Calculated properties

Compound; Symmetry; Functional; r2SCAN plasma frequency [eV]
tetragonal Ti5Re4Al; No. 123; the bands' velocities (r2SCAN, with PBEsol's spin-orbit correction); 4.35